{"compound": "amorphous indium zinc oxide with an atomic In:Zn ratio of 1:2", "system": "Zn atom (bonded to 4 O; 2.54 Å from the defect) at interstitial H (charge -1; as a hydroxyl; nearest metals Zn at 2.2 Å, Zn at 2.4 Å, Zn at 2.5 Å, In at 2.7 Å and In at 2.7 Å)", "method": "r²SCAN", "remark": "such values missed their lab check; a learned potential made the glass; metals trap two of the electrons, and in HSE06 such forms are almost never as stable as charge +1; includes a lasting rearrangement of the glass", "electric quadrupole interaction constant C_Q(⁶⁷Zn) [MHz]": 17.4, "quadrupolar asymmetry parameter ηQ": 0.23}
{"compound": "amorphous 2:3:1 indium-gallium-zinc oxide", "system": "Zn atom (bonded to 4 O; 3.23 Å from the defect) at an O vacancy with one H 2.6 Å away (charge -1; as H on metal; the missing O was bonded to 3 In; the metals nearest to the vacant site are In at 1.5 Å, In at 2.0 Å, In at 2.3 Å, Ga at 3.1 Å and Zn at 3.2 Å)", "method": "LAK on r²SCAN geometries", "remark": "such values missed their lab check; a learned potential made the glass; metals trap two of the electrons, and in HSE06 such forms are almost never as stable as charge +1", "electric quadrupole interaction constant C_Q(⁶⁷Zn) [MHz]": 27.1}
{"compound": "amorphous In-Ga-Zn oxide (In:Ga:Zn = 5:1:6)", "system": "Zn atom (bonded to 4 O; 3.77 Å from the defect) at an O vacancy holding one H (charge -1; as H on metal; the missing O was bonded to 2 In and 1 Ga; nearest metals Ga at 1.6 Å, In at 1.7 Å, In at 2.4 Å, Zn at 3.3 Å and Zn at 3.7 Å)", "method": "r²SCAN", "remark": "such values missed their lab check; a learned potential made the glass; it may ionize in a larger cell; metals trap two of the electrons, and in HSE06 such forms are almost never as stable as charge +1", "electric quadrupole interaction constant C_Q(⁶⁷Zn) [MHz]": 20.8, "quadrupolar asymmetry parameter ηQ": 0.46}
{"compound": "amorphous 3:1:2 indium-gallium-zinc oxide", "system": "Zn atom (bonded to 4 O; 3.82 Å from the defect) at an O vacancy with one H 2.8 Å away (charge -1; as H on metal; the missing O was bonded to 1 In, 1 Ga and 2 Zn; the metals nearest to the vacant site are Ga at 1.5 Å, In at 1.8 Å, Zn at 2.7 Å, Zn at 2.9 Å and Zn at 3.0 Å)", "method": "LAK on r²SCAN geometries", "remark": "such values missed their lab check; a learned potential made the glass; it may ionize in a larger cell; metals trap two of the electrons, and in HSE06 such forms are almost never as stable as charge +1", "electric quadrupole interaction constant C_Q(⁶⁷Zn) [MHz]": 23.8}
{"compound": "amorphous In-Ga-Zn oxide (In:Ga:Zn = 3:1:1)", "system": "Zn atom (bonded to 4 O; 2.80 Å from the defect) at an O vacancy holding two H (charge +2; as one H on metal and a hydroxyl; the missing O was bonded to 2 In and 1 Ga; nearest metals Ga at 1.7 Å, In at 2.3 Å, In at 2.9 Å, In at 3.3 Å and Zn at 3.4 Å)", "method": "r²SCAN", "remark": "such values missed their lab check; a learned potential made the glass; includes a lasting rearrangement of the glass", "electric quadrupole interaction constant C_Q(⁶⁷Zn) [MHz]": 14.9, "quadrupolar asymmetry parameter ηQ": 0.38}
{"compound": "amorphous gallium zinc oxide with an atomic Ga:Zn ratio of 1:2", "system": "Zn atom (neighbours O at 1.90, 1.99 and 2.00 Å; H at 1.68 Å; nearest metal Zn at 2.56 Å; 1.68 Å from the defect) at interstitial H (charge -1; as H on metal; nearest metals Zn at 1.7 Å, Zn at 1.7 Å, Zn at 2.6 Å, Ga at 2.7 Å and Zn at 2.7 Å)", "method": "LAK on r²SCAN geometries", "remark": "such values missed their lab check; a learned potential made the glass; usually not the lowest form at this charge; the sign means little, as η is near 1", "electric quadrupole interaction constant C_Q(⁶⁷Zn) [MHz]": 19.0, "quadrupolar asymmetry parameter ηQ": 0.84}
{"compound": "amorphous indium zinc oxide with an atomic In:Zn ratio of 2:1", "system": "Zn atom (bonded to 4 O; 3.84 Å from the defect) at interstitial H (charge +1; as a hydroxyl; nearest metals Zn at 2.4 Å, In at 2.5 Å, Zn at 2.5 Å, In at 2.9 Å and Zn at 3.1 Å)", "method": "HSE06 on r²SCAN geometries", "remark": "such values missed their lab check; a learned potential made the glass", "electric quadrupole interaction constant C_Q(⁶⁷Zn) [MHz]": 35.3}
{"compound": "amorphous gallium zinc oxide with an atomic Ga:Zn ratio of 2:1", "system": "Zn atom (bonded to 4 O and 1 H; to 4 O without the defect; 1.87 Å from the defect) at an O vacancy with one H 2.5 Å away (charge -1; as H on metal; the missing O was bonded to 2 Ga and 2 Zn; the metals nearest to the vacant site are Zn at 1.6 Å, Ga at 2.1 Å, Ga at 2.2 Å, Zn at 2.4 Å and Ga at 3.6 Å)", "method": "LAK on r²SCAN geometries", "remark": "such values missed their lab check; a learned potential made the glass; metals trap two of the electrons", "electric quadrupole interaction constant C_Q(⁶⁷Zn) [MHz]": -14.9}
{"compound": "amorphous gallium zinc oxide with an atomic Ga:Zn ratio of 1:5", "system": "Zn atom (neighbours O at 1.93, 1.95 and 2.03 Å; H at 1.64 Å; nearest metal Zn at 2.58 Å; 1.64 Å from the defect) at interstitial H (charge -1; as H on metal; nearest metals Zn at 1.6 Å, Zn at 1.7 Å, Zn at 3.1 Å, Zn at 3.5 Å and Ga at 3.5 Å)", "method": "LAK on r²SCAN geometries", "remark": "such values missed their lab check; a learned potential made the glass; usually not the lowest form at this charge; includes a lasting rearrangement of the glass; the sign means little, as η is near 1", "electric quadrupole interaction constant C_Q(⁶⁷Zn) [MHz]": 18.2, "quadrupolar asymmetry parameter ηQ": 0.86}
{"compound": "amorphous indium zinc oxide with an atomic In:Zn ratio of 1:3", "system": "Zn atom (neighbours O at 1.95, 2.02 and 2.15 Å; H at 1.63 Å; nearest metal Zn at 3.09 Å; 1.63 Å from the defect) at two interstitial H from a split H2 (charge 0; as one H on metal and a hydroxyl; the metals nearest to either H are Zn at 1.6 Å, Zn at 1.7 Å, Zn at 2.5 Å, Zn at 2.5 Å and In at 2.7 Å)", "method": "HSE06 on r²SCAN geometries", "remark": "such values missed their lab check; a learned potential made the glass; includes a lasting rearrangement of the glass", "electric quadrupole interaction constant C_Q(⁶⁷Zn) [MHz]": 34.5, "quadrupolar asymmetry parameter ηQ": 0.39}
{"compound": "amorphous In-Zn oxide (In:Zn = 5:1)", "system": "Zn atom (bonded to 4 O; 3.85 Å from the defect) at interstitial H (charge -1; as a hydroxyl; nearest metals Zn at 2.5 Å, In at 2.6 Å, In at 2.9 Å, In at 2.9 Å and In at 3.0 Å)", "method": "LAK on r²SCAN geometries", "remark": "such values missed their lab check; a learned potential made the glass; it may ionize in a larger cell; metals trap two of the electrons, and in HSE06 such forms are almost never as stable as charge +1; the sign means little, as η is near 1", "electric quadrupole interaction constant C_Q(⁶⁷Zn) [MHz]": -26.6}
{"compound": "amorphous In-Zn oxide (In:Zn = 1:5)", "system": "Zn atom (bonded to 4 O; to 5 O without the defect; 2.24 Å from the defect) at an O vacancy (charge +2; the missing O was bonded to 1 In and 3 Zn; nearest metals Zn at 2.2 Å, In at 2.3 Å, Zn at 2.3 Å, Zn at 2.5 Å and Zn at 3.3 Å)", "method": "HSE06 on r²SCAN geometries", "remark": "such values missed their lab check; a learned potential made the glass; the sign means little, as η is near 1", "electric quadrupole interaction constant C_Q(⁶⁷Zn) [MHz]": -21.1}
{"compound": "amorphous 1:1:2 indium-gallium-zinc oxide", "system": "Zn atom (bonded to 4 O and 1 H; to 4 O without the defect; 1.78 Å from the defect) at interstitial H (charge -1; as H on metal; nearest metals Ga at 1.7 Å, Zn at 1.8 Å, Zn at 2.3 Å, Ga at 2.4 Å and Ga at 3.5 Å)", "method": "r²SCAN", "remark": "such values missed their lab check; a learned potential made the glass; usually not the lowest form at this charge", "electric quadrupole interaction constant C_Q(⁶⁷Zn) [MHz]": 14.3, "quadrupolar asymmetry parameter ηQ": 0.64}
{"compound": "amorphous gallium zinc oxide with an atomic Ga:Zn ratio of 1:1", "system": "Zn atom (neighbours O at 1.95, 1.99, 2.00 and 2.24 Å; nearest metal Zn at 2.76 Å; 3.96 Å from the defect) at an O vacancy (charge +2; the missing O was bonded to 2 Ga and 2 Zn; nearest metals Ga at 1.9 Å, Zn at 2.2 Å, Zn at 2.3 Å, Ga at 3.3 Å and Zn at 3.6 Å)", "method": "r²SCAN", "remark": "such values missed their lab check; a learned potential made the glass; includes a lasting rearrangement of the glass; the sign means little, as η is near 1", "electric quadrupole interaction constant C_Q(⁶⁷Zn) [MHz]": 24.0, "quadrupolar asymmetry parameter ηQ": 0.87}
{"compound": "amorphous 2:1:3 indium-gallium-zinc oxide", "system": "Zn atom (bonded to 4 O and 1 H; to 4 O without the defect; 2.08 Å from the defect) at interstitial H (charge -1; as H on metal; nearest metals Zn at 1.9 Å, In at 1.9 Å, Zn at 2.1 Å, Zn at 2.2 Å and In at 3.4 Å)", "method": "HSE06 on r²SCAN geometries", "remark": "such values missed their lab check; a learned potential made the glass; usually not the lowest form at this charge; includes a lasting rearrangement of the glass", "electric quadrupole interaction constant C_Q(⁶⁷Zn) [MHz]": -27.3}
{"compound": "a-InGaZnO₄ (cooling rate 270 K/ps)", "system": "Zn atom (bonded to 4 O; 3.91 Å from the defect) at an O vacancy holding one H (charge -1; as H on metal; the missing O was bonded to 1 In, 1 Ga and 2 Zn; nearest metals Ga at 1.7 Å, Zn at 1.9 Å, In at 2.1 Å, Zn at 2.2 Å and Zn at 3.4 Å)", "method": "r²SCAN", "remark": "such values missed their lab check; a learned potential made the glass; metals trap two of the electrons, and in HSE06 such forms are almost never as stable as charge +1; the sign means little, as η is near 1", "electric quadrupole interaction constant C_Q(⁶⁷Zn) [MHz]": 24.3, "quadrupolar asymmetry parameter ηQ": 0.96}
{"compound": "amorphous 1:3:2 indium-gallium-zinc oxide", "system": "Zn atom (bonded to 4 O; 2.97 Å from the defect) at an O vacancy holding one H (charge +1; as H on metal; the missing O was bonded to 1 Ga and 3 Zn; nearest metals Zn at 1.9 Å, Zn at 1.9 Å, Ga at 2.4 Å, Zn at 3.0 Å and Ga at 3.4 Å)", "method": "LAK on r²SCAN geometries", "remark": "such values missed their lab check; a learned potential made the glass", "electric quadrupole interaction constant C_Q(⁶⁷Zn) [MHz]": 36.5}
{"compound": "amorphous gallium zinc oxide with an atomic Ga:Zn ratio of 5:1", "system": "Zn atom (bonded to 4 O; to 5 O without the defect; 3.46 Å from the defect) at an O vacancy (charge 0; the missing O was bonded to 3 Ga; nearest metals Ga at 1.5 Å, Ga at 1.7 Å, Ga at 2.9 Å, Ga at 3.0 Å and Zn at 3.5 Å)", "method": "LAK on r²SCAN geometries", "remark": "such values missed their lab check; a learned potential made the glass", "electric quadrupole interaction constant C_Q(⁶⁷Zn) [MHz]": 40.8}
{"compound": "amorphous In-Ga-Zn oxide (In:Ga:Zn = 1:3:6)", "system": "Zn atom (bonded to 4 O at 1.96 to 2.04 Å), defect-free, quenched sample 7", "method": "r²SCAN with semicore states", "remark": "such values missed their lab check; a learned potential made the glass", "electric quadrupole interaction constant C_Q(⁶⁷Zn) [MHz]": -16.4}
{"compound": "amorphous 1:1:4 indium-gallium-zinc oxide", "system": "Zn atom (bonded to 4 O at 1.95 to 2.04 Å), defect-free quenched configuration #5", "method": "LAK on r²SCAN geometries", "remark": "such values missed their lab check; a learned potential made the glass; the sign means little, as η is near 1", "electric quadrupole interaction constant C_Q(⁶⁷Zn) [MHz]": -18.1}
{"compound": "amorphous 4:1:1 indium-gallium-zinc oxide", "system": "Zn atom (with a share of the trapped electrons; neighbours O at 1.98, 2.04 and 2.05 Å; nearest metal Ga at 2.44 Å; 3.76 Å from the defect) at interstitial H (charge -1; as a hydroxyl; nearest metals Zn at 2.4 Å, In at 2.7 Å, In at 3.1 Å, Ga at 3.1 Å and Ga at 3.2 Å)", "method": "HSE06 on r²SCAN geometries", "remark": "such values missed their lab check; a learned potential made the glass; it may ionize in a larger cell; metals trap two of the electrons, and in HSE06 such forms are almost never as stable as charge +1; includes a lasting rearrangement of the glass", "electric quadrupole interaction constant C_Q(⁶⁷Zn) [MHz]": 17.2, "quadrupolar asymmetry parameter ηQ": 0.35}
{"compound": "amorphous 2:1:2 indium-gallium-zinc oxide", "system": "Zn atom (bonded to 4 O; 2.95 Å from the defect) at interstitial H (charge +1; as a hydroxyl; nearest metals Ga at 2.4 Å, Zn at 2.4 Å, Ga at 2.9 Å, Zn at 3.0 Å and In at 3.3 Å)", "method": "r²SCAN", "remark": "such values missed their lab check; a learned potential made the glass", "electric quadrupole interaction constant C_Q(⁶⁷Zn) [MHz]": 22.3, "quadrupolar asymmetry parameter ηQ": 0.75}
{"compound": "amorphous In-Ga-Zn oxide (In:Ga:Zn = 3:2:1)", "system": "Zn atom (bonded to 5 O; 3.16 Å from the defect) at interstitial H (charge +1; as a hydroxyl; nearest metals Ga at 2.5 Å, In at 2.6 Å, In at 2.7 Å, In at 2.8 Å and In at 2.8 Å)", "method": "LAK on r²SCAN geometries", "remark": "such values missed their lab check; a learned potential made the glass; the sign means little, as η is near 1", "electric quadrupole interaction constant C_Q(⁶⁷Zn) [MHz]": -14.5}
{"compound": "amorphous 10:1:1 indium-gallium-zinc oxide", "system": "Zn atom (bonded to 4 O at 1.91 to 2.10 Å), defect-free quenched configuration #7", "method": "LAK on r²SCAN geometries", "remark": "such values missed their lab check; a learned potential made the glass", "electric quadrupole interaction constant C_Q(⁶⁷Zn) [MHz]": 26.7}